Sr2MnSnO6 (I4/m) by GGA-PBEsol → calculated band gap 0.77 eV
ordered AlP0.5Sb0.5 (C2/m) by HSE → calculated band gap 0.00 eV
Nb3Co (Fm-3m) by HSE → calculated band gap 0.00 eV
ZrV3P2 (I4mm) by LAK → calculated band gap 0.00 eV